## bare (001) face of TiSi2 in the C54 structure (Strukturbericht notation), reaction Ru(tmm)(CO)3 → Ru(tmm)(CO)2* + CO* (Ru(tmm)(CO)3 = tricarbonyl(trimethylenemethane)ruthenium) at a full inhibitor layer of acetylacetone (enol) (bound by Hacac → C5H7O2* + H*; 2.6 per nm²), 1.57 nm² of surface per supercell
rev-vdW-DF2//r²SCAN+rVV10 results
remark: not checked against measurements; a higher saddle may lie on the way; from a constrained structure, not a true saddle; the inhibitors move aside, over an unknown barrier; the slab has a lower form
transition-state energy relative to the separated reactants: 1.91 eV
activation energy from the adsorbed state: 2.32 eV
ETS(inhibited) − ETS(uninhibited), each at its best site: 4.17 eV

## formation of Ta(NH3)* and (CH3)3CN* from Ta((CH3)3CN)(NH3)* on the N-terminated (10-11) facet of ε-phase TaN
RPBE//rev-vdW-DF2 results
remark: this method puts whole depositions too far uphill
surface reaction energy ΔE, each adsorbate in its own cell: 0.00 eV

## Si(100)-(2×1) with 0.5 ML NH2 and 0.5 ML H (one of each on every dimer, NH2 all on one side of the row), loss peak (mostly the scissor of NH2 bonded to Si) in the infrared difference spectrum (after less before, reacting groups only, field normal to the surface, 20 cm-1 line width) of the step N-H* + HfCl4 → N-HfCl3* + HCl, computational cell 1.2 nm² in area
r²SCAN+rVV10 results
remark: not checked against measurements; this method's intensities are noisy on Si and Ge, and weak ones by twofold or more; the product may have lower forms
IR intensity loss per cell (equivalent single line of the same peak height): 19 km/mol

## aqueous cleavage of the Si-B bond of SiH2(OH)-BH3⁻ (a cluster model of boron-doped silicon) by water, extra explicit H2O: 3, medium: pure water, mechanism: direct with no adduct
ωB97M-V/SMD//B3LYP-D4 results
remark: this method missed its lab check
contribution of the gas-phase electronic energy to Δ‡G at T = 25 °C: 48.3 kJ/mol
continuum solvation contribution to ΔG‡ at 25 °C: 56.4 kJ/mol
ΔZPE‡ at 25 °C: 0.8 kJ/mol
thermal enthalpy contribution to ΔG‡ at 25 °C: -2.7 kJ/mol
−TΔS contribution to ΔG‡ at 25 °C: 43.7 kJ/mol

## Mo3Ni2N (space group P4132), r2SCAN structure
LAK + Boltzmann transport with a constant mean free path results
remark: the same calculation in r2SCAN missed its lab check; may not be converged
effective carrier density derived from the magnitude of the averaged Hall coefficient at 295 K: 2.55 ×10²² cm⁻³
μH(295 K) per nm of mean free path: 0.571 cm² V⁻¹ s⁻¹

## α-cristobalite SiO2(101) with OSiMe3 and OH coverages of 2.4 and 2.4 nm⁻², Cl atom (bonded to Al; one of 3 alike) of intact adsorbed AlCl3, surface coverage 0.61 nm⁻²
r²SCAN ΔSCF on r²SCAN+rVV10 geometries results
remark: its lab check passed, but had no case like this; one of several forms of this termination
EB(Cl 2p3/2) (adsorbate-free surface E_vac = 0, calibrated to one experimental line): 204.16 eV

## pristine α-Al2O3(0001), surface O atom (bonded to Al, and to Mo of the adsorbate; 0.9 Å above the adsorbate-free surface's top heavy atom) beside intact adsorbed MoOCl4, surface coverage 0.73 nm⁻²
HSE06 ΔSCF on r²SCAN+rVV10 geometries results
remark: its lab check passed, but had no case like this; partly dissociated, with a bond stretched by over 18%; a bond of the surface opens; less sure, as electrons probably drifted into a level that the hole pulls down
EB(O 1s) (adsorbate-free surface E_vac = 0, calibrated to one experimental line): 536.99 eV
XPS chemical shift of O 1s from the substrate component: 1.75 eV

## Ga(NMe2)3 adsorbed on amorphous InGaZnO4 with 6.9 OH per nm², coverage 0.86 per nm², intact
r²SCAN+rVV10 results
remark: one small patch, and a learned potential made the glass; the surface is metastable, as it has a lower form; a bond of the surface opens
adsorption-induced deformation energy of the surface: 2.26 eV
deformation energy of the adsorbate: 1.62 eV
interaction energy of the strained adsorbate and surface in the distortion/interaction analysis: -6.78 eV
non-local van der Waals contribution to the adsorption energy: -0.66 eV

## bilayer SnS2 (antiparallel, midway between AbC AcB and AbC BaC), anion sites in capitals, lowest plane first, at a biaxial strain of -4%
optB86b-vdW results
remark: not checked against measurements; sensitive to the choice of valence shells
total energy relative to the AbC AcB stacking: 14.31 meV per unit cell
interlayer distance between facing atomic planes: 3.143 Å

## an extra O atom in amorphous WSi2, in one cell, at the highest saddle of the easiest endless path, with nearby atoms Si 1.76, Si 1.92, W 2.42, W 2.47, W 2.66 Å away, without zero-point energy
r²SCAN results
remark: not checked against measurements; for H in metallic glasses such barriers are mostly above the measured ones; a learned potential made the glass
permeation activation energy EP per atom relative to O2 gas in its triplet state: -0.33 eV
diffusion activation energy: 3.06 eV

## gaseous W(NH2)3, name: triamidotungsten
r²SCAN-D4//ωB97X-D3(BJ) results
remark: not checked against measurements; a ground state's spin is unsure
IE_ad: 6.06 eV

## reaction 3/2 Zn(C2H5)2(g) + 1/2 [RhCl3]2(g) → Rh(s) + 3/2 ZnCl2(g) + 3/2 C2H4(g) + 3/2 C2H6(g)
RPBE//rev-vdW-DF2 results
remark: this method missed its lab check, putting depositions too far uphill
electronic energy of reaction: -3.96 eV
Gibbs reaction energy at 200 °C, all gases at 1 bar each: -5.46 eV
Gibbs reaction energy at 300 °C, all gases at 1 bar each: -5.75 eV
Gibbs reaction energy at 400 °C, all gases at 1 bar each: -6.03 eV

## Zn-Ge co-doped wurtzite GaN with 16.7% Zn and 16.7% Ge on the cation sites, no applied stress, one SQS realization with cell contents Ga32Zn8Ge8N48, uniformly poled (one domain)
GGA-PBEsol results
remark: not checked against measurements
piezoelectric tensor component e33: 0.68 C/m2
piezoelectric tensor component e31: -0.41 C/m2
piezoelectric tensor component e15: -0.28 C/m2
piezoelectric stress constant e31,f of a clamped thin film: -0.58 C/m2

## surface reaction Al(CH3CH(CH2)CH3)3(ads) + ScI3(ads) → Al(CH3CH(CH2)CH3)3I(ads) + ScI2(ads) on Al/Sc-terminated Al3Sc(111)
harmonic transition-state theory on r²SCAN+rVV10//rev-vdW-DF2 results
remark: the same calculation in rev-vdW-DF2 missed its lab check on barriers; an adsorbate has partly split; no saddle, and the path may rise further
log10 of the site-normalized backward rate constant in s⁻¹ at unit coverages, 300 °C: 13.1

## electron-impact cracking of CoF(CO)3 gas to Co(CO)3⁺ + F + 2e⁻
ωB97M-V//ωB97X-D3(BJ) results
remark: not checked against measurements; a ground state's spin is unsure
thermodynamic energy threshold E_thr at 0 K: 11.20 eV

## gas-phase dissociative ionization e⁻ + RuCpH → RuH + Cp⁺ + 2 e⁻
r²SCAN-D4//ωB97X-D3(BJ) results
remark: not checked against measurements
thermodynamic energy threshold E_thr at 0 K: 11.86 eV

## dissociation of adsorbed CH3NH2 into CH2NH2* and H* on Si-terminated NiSi2(111)
RPBE//rev-vdW-DF2 results
remark: not checked against measurements
surface reaction energy ΔE, each adsorbate in its own cell: 0.28 eV

## cubic Ta (space group Im-3m, #229), tensile loading in the [111] direction, uniaxial stress state
r²SCAN results
remark: this method missed its lab check; the structure may change to another form before the highest stress; in r2SCAN an instability sets in before the peak
theoretical tensile strength, taken at the first true-stress peak: 30.3 GPa
ideal strength normalized by Young's modulus: 0.155

## a free-standing (110) film of 8 cation layers cut from monoclinic (P21/c) Hf0.5Zr0.5O2, Hf and Zr in alternate planes, with 4 H2O taken up on each face per 38 Å² cell
r²SCAN+rVV10 results
remark: not checked against measurements; some molecules are loosely bound and turn easily; sensitive to the arrangement of H
average M–O_3c bond length at the higher-vacuum-level surface: 2.08 Å
Bader charge averaged over O atoms bound to 3 cations on the face of higher vacuum level: -1.30 e
average bond length d of OH with 1 cation neighbor on the higher-vacuum-level side: 2.14 Å
mean Bader charge on OH coordinated to 1 cation on the higher-vacuum-level side: -0.70 e
average bond length d of OH with 2 cation neighbors on the higher-vacuum-level side: 2.15 Å
average Bader charge of OH bonded to 2 cations on the surface with the higher vacuum level: -0.69 e

## Ti adatom on Al/Ti-terminated L10 TiAl(101), unreconstructed surface
RPBE results
remark: not checked against measurements; uses lower magnetic states in which it wasn't relaxed
effective formation energy at 300 °C relative to the stoichiometric bulk crystal: 1.29 eV

## bare m-HfO2(-111) surface, O atom (in HO2; bonded to O, and to 2 Hf of the surface) of reacted H2O2 (split into HO2 (on Hf) and H (on O)), surface coverage 0.76 nm⁻²
r²SCAN on r²SCAN+rVV10 geometries results
remark: other products may be lower; less sure, as electrons probably drifted into a level that the hole pulls down
Bader atomic charge q(O) in the core-hole final state, hole charge counted: -0.34 e
screening electrons gained by the adsorbate with the core hole (Bader count, which overstates charge transfer): 0.41

## clean NiSi(010) surface (indexed in Pnma with b as the shortest axis), reacted TaCl5 (split into Cl3Ta (on Ni and Si) and 2 × Cl (on Si)), surface coverage 0.89 nm⁻²
r²SCAN on r²SCAN+rVV10 geometries results
remark: the thin slab distorts; the surface is metastable, as it has a lower form; other products may be lower
work function (WF) of the surface with the adsorbed species: 4.87 eV

## B- and P-doped silica glass with B:P:Si = 3:2:14 (simulated as Si28B6P4O75), reaction Si-O + H2O → Si-OH + H-O of one molecule with one Si-O bond, attack on Si bonded to 4 O, cleaving one typical 1.64 Å bond to O that bridges 2 Si at 128°
r²SCAN+rVV10 results
remark: barely checked against measurements; the glass is a bond-switching model; probably about 0.2 eV too low, to judge by coupled cluster on molecules; a higher saddle may lie on the way
transition-state energy relative to the gas-phase molecule and pristine glass: 1.15 eV
reaction barrier measured from the molecule's most stable state beside the bond: 1.67 eV

## first transition state in the aqueous cleavage of the Si-H bond of Si(SiH3)(OH)2-H (a cluster model of silicon) by HF, 3 further explicit waters, etchant at 1 mol/L, associative path; at this point: Si-F forms and H transfer
B3LYP-D4/C-PCM results
Si(central)–H(leaving) bond length: 1.475 Å
modulus of the imaginary frequency ωi: 139 cm-1
Si···F distance for the bond being formed: 2.204 Å
angle between the forming bond and the leaving-group bond: 78 °

## ZnO:La (P63mc, [La] = 1.2×10²¹ cm⁻³, 2.78% of Zn sites), without spin-orbit coupling, periodic arrangement of neutral dopant atoms, undoped bulk r2SCAN cell dimensions
HSE06 on r²SCAN geometries results
remark: not checked against measurements
band velocity renormalization v/v_undoped at the Fermi surface (corrected for Brillouin-zone folding): 1.02
fraction of spectral weight remaining in the unfolded band at the Fermi surface (FS): 94 %
La band character at EF: 1.2 %
host band weight on the substitution site before doping (at the Fermi surface): 1.3 %

## In-Ga-Zn oxide (amorphous, 4:1:1 metal atomic ratio), O atom (bonded to 3 In and 1 Zn; to 3 In without the defect; 2.84 Å from the defect) at an O vacancy holding one H (charge -1; as H on metal; the missing O was bonded to 3 In and 1 Ga; nearest metals In at 1.6 Å, In at 1.7 Å, In at 2.5 Å, In at 3.3 Å and In at 3.4 Å)
r²SCAN results
remark: such values missed their lab check; a learned potential made the glass; it may ionize in a larger cell; metals trap two of the electrons, and in HSE06 such forms are almost never as stable as charge +1
electric quadrupole coupling constant C_Q of the O-17 nucleus: -1.96 MHz
asymmetry parameter of the nuclear quadrupole interaction: 0.49

## gaseous RuFCl2, name: dichlorofluororuthenium
ωB97X-D3(BJ) results
Hirshfeld atomic charge of Ru: 0.60 e
Hirshfeld atomic charge of F: -0.27 e
lowest Cl Hirshfeld atomic charge: -0.20 e
highest net charge on an individual chlorine atom from Hirshfeld population analysis: -0.14 e
Hirshfeld ρs(Ru): 2.39
Hirshfeld ρs(F): 0.19

## ferroelectric o-phase (Pca21) Hf0.5Zr0.5O2 (001) layer between two grounded Ti-terminated TiN (111) contacts, 8 cation planes thick, ordered alloy, rock-salt TiN strained to fit the film, abrupt single-domain model, polarization counted from cubic fluorite, with 1 O added for each outermost cation at its top interface, polarized toward the top interface, at the interface that the polarization points away from
r²SCAN+rVV10 results
remark: not checked against measurements
interfacial O–Ti contact density (O in the film, Ti in the electrode): 22.7 per nm²
shortest O(film)–Ti(electrode) distance: 2.08 Å
average length of interfacial contacts between O atoms of the film and Ti atoms of the electrode: 2.16 Å
interfacial Zr–Ti contact density (Zr in the film, Ti in the electrode): 13.9 per nm²
shortest Zr(film)–Ti(electrode) distance: 2.90 Å
average length of interfacial contacts between Zr atoms of the film and Ti atoms of the electrode: 3.46 Å

## F on O's site in amorphous In-Ga oxide (In:Ga = 1:2), at an O site originally bonded to Ga at 1.85 Å, In at 2.12 Å, In at 2.19 Å, Ga at 2.21 Å
HSE06 (relaxed in HSE06) results
remark: a learned potential made the glass; not checked against measurements; one site in one model
ΔE_rxn of O vacancy filling (½F2 reference, charge 0 → +1, EF = EC, negative when favored): -3.97 eV
ΔE_rxn of O vacancy filling (½F2 reference, charge +2 → +1, EF = EC, negative when favored): -4.90 eV

## an isolated pair of neutral Ar and Rb atoms, lowest electronic state found, spin-unrestricted
scalar-relativistic ωB97M-V results
remark: unlike r2SCAN's
number of unpaired electrons (nα − nβ) at r = 1.1 Å: 1

## Mg/Sn co-substituted AlN in the layered hexagonal phase, kept flat, with cation-site fractions of 4.17% and 4.17%, respectively, stress-free, Al44Mg2Sn2N48 SQS supercell, one configuration
r²SCAN+rVV10 results
effective coordination number of N: 4.6
mean interatomic distance from N to its bonded neighbors: 1.957 Å

## polar dissociation of an isolated Ir(SiH3)(CO) molecule to Ir(CO)⁺ and SiH3⁻ by electron impact
PBE0-D3(BJ)//ωB97X-D3(BJ) results
remark: not checked against measurements; includes a large, rough spin-orbit shift
thermodynamic energy threshold E_thr at 0 K: 10.07 eV